Computed values

MgSc2O4 in No. 227 was studied in r2SCAN meta-GGA, where its density ρ equals 3.54 g/cc, its energy relative to competing phases equals 45 meV per atom and its crystal binding energy relative to isolated atoms equals 6.58 eV per atom.